r2SCAN gives the recoil ejection of Si from the surface of bare C54-TiSi2(001) (kick along the outward normal to the Si atom, which has 4 Si-Ti and 3 Si-Si bonds to the surface and is outermost, 1.57 nm² cell at 0 K) a mean length of its Si-Ti bonds to the surface before the kick of 2.71 angstrom, an average Si–Si bond distance to the substrate before the kick of 2.60 angstrom, an initial Bader charge of the Si recoil atom of -0.56 e, an average Bader charge on the bonded Si neighbours prior to recoil of -0.60 e and an average Bader charge on the bonded Ti neighbours prior to recoil of 1.18 e.